the reaction Co(tmeda)Cl2* → Co(CH3N(CH3)CH2CHN(CH3)CH3)Cl2* + H* on Co(0001) (tmeda: tetramethylethylenediamine) was studied in harmonic transition-state theory on RPBE//rev-vdW-DF2 (remark: the barrier may be far too high, as the path may not begin at the reactant's lowest pose; it probably has a faster way to split; further bonds break past the saddle), where its log10 k_b (s⁻¹ per site, unit coverages) at 300 °C equals -3.8 and its log10 of the reaction probability per gas-surface collision at 300 °C equals -29.0.